formula, symmetry, system, theory, remark, result
zinc-blende AlAs, F-43m, "Cu incorporated on the Al sublattice, charge state -2", hybrid DFT (HSE06), -, on-site force constant of Cu (in any direction) 5.3 eV/Å²
4H-SiC, -, "Cu incorporated on the C sublattice, 4H, C(k) site, neutral charge state, 3 unpaired electrons", hybrid DFT (HSE06), "its small supercell probably lowers the symmetry; from a small supercell, whose images affect the defect strongly", on-site force constant of Cu (softest direction) 18.0 eV/Å²; on-site force constant of Cu (intermediate direction) 18.0 eV/Å²; on-site force constant of Cu (stiffest direction) 18.5 eV/Å²